Calculated properties

Formula; Symmetry; System; Theory; Remark; Result
SiH on Mo(321); -; 1.11 nm² cell; rev-vdW-DF2; -; "work function Φ at 7.2 nm⁻² 4.78 eV; average net Bader charge on each adsorbate at 7.2 nm^-2 -0.27 e; work function Φ at 9.0 nm⁻² 4.74 eV; average net Bader charge on each adsorbate at 9.0 nm^-2 -0.23 e; work function Φ at 10.8 nm⁻² 4.72 eV; average net Bader charge on each adsorbate at 10.8 nm^-2 -0.19 e"
titanium trialuminide; I4/mmm, #139; free-standing 0.46 nm diameter [100] nanowire, D022 structure, 4 atoms per repeat, as Al3Ti; RPBE on rescaled r2SCAN geometries; this method missed its lab check on elements' work functions; electron work function 3.70 eV
clean (111) facet of Cu; -; inhibitor layer of trimethoxy(phenyl)silane (bound by SiPh(OMe)3 → SiC9H13O3* + ½ H2), 1.48 nm² cell, 0.7 molecules per nm²; r2SCAN+rVV10; this layer may not form; E_vac − EF 3.73 eV
C6H6 adsorbed on Al-terminated γ-TiAl(110); -; 1.37 nm² cell; rev-vdW-DF2; -; "work function Φ at 2.9 nm⁻² 3.87 eV; average net Bader charge on each adsorbate at 2.9 nm^-2 -0.05 e"